- Cs12Ag5BiCuTa5Te20Se4 (F222), (011) surface plane: r2SCAN+rVV10 surface energy 0.24 J/m^2
- LiCuMgSiSe2S2 (P-421m): DFT (r2SCAN) shear modulus 22 GPa, Young's modulus of elasticity 57 GPa
- Zn16Sn15TeO48 (R3), substrate: SiC(0001): DFT (r2SCAN) minimal coincident interface area (MCIA) with 4H-SiC(0001) at 2% tolerance 98 Å²
- KNaLa2V2O8 (P21/m): DFT (r2SCAN) E_f -2.96 eV atom⁻¹